Simulation summary

Ba5Sn2O9 (space group C2); r²SCAN; magnetic moment 0.00 μ_B/atom
BeSiN2 (space group #19); r²SCAN; stabilisation energy of the self-trapped hole relative to the delocalised hole 0.43 eV; position of the hole polaron level relative to the valence band edge 1.61 eV
CaPb3Ru4O14 (space group #166), neutral V_O center; r²SCAN; net moment change per monovacancy (ΔM_vac) 0.24 μ_B
MgRhP (space group Pnma), (112) surface; RPBE; RPBE adsorption energy of H -0.25 eV; RPBE adsorption energy of S -1.14 eV; RPBE adsorption energy of H relative to that of S 0.89 eV
Zn3Be4O7 (space group Cmc21); r²SCAN; average volume per atom 8.7 Å^3/atom
Ca5Mg4(AsO4)6 (space group #98), ion: Mn2+, site: Mg; r2SCAN+U, scaled to measurement; Eem(Mn²⁺) from r²SCAN+U 1.81 eV
CdBeO2 (space group #33); HSE06; theoretical direct band gap 3.14 eV; theoretical E_gap with SO coupling 2.95 eV; crystallographic density Dx 6.07 g/cc; ΔE vs. competing phases 78 meV/atom
Li2MgCl4 (space group #65), (201) slab; r2SCAN+rVV10; surface energy per unit area 0.31 J/m²